Computed values

At the r²SCAN's bands fitted to HSE06's (with spin-orbit coupling) level, Cu2MgSnTe4 (space group I-42m, #121) (temperature: 300, bands: hse06, doping: 19) shows an Eg used (HSE06+SOC, < 0 for band overlap) of 0.71 eV.
At the hybrid DFT (HSE06) level, Cu3VSe2S2 (space group Cmm2) shows an electron Fermi-surface complexity factor calculated with the HSE06 hybrid functional of 2, a HSE06 electron effective mass along the lightest direction of 2.09 m_e, a largest principal electron effective mass (HSE06) of 2.34 m_e, a minimum vertical separation between the two lowest conduction bands near the CBM (HSE06) of 0.16 eV, an assured Nv*K* for electrons (HSE06) of 0.9 and an assured HSE06 electron DOS effective mass of 2.04 m_e.
At the DFT (r2SCAN) level, Sr2ScRuO6 (space group C2/m, #12) shows a formation energy per atom of -2.77 eV/atom.
According to r²SCAN+rVV10, the (011) surface of PbGa2Te2Se2 (space group Cccm, #66) has an E_vac − E_VBM of 6.02 eV.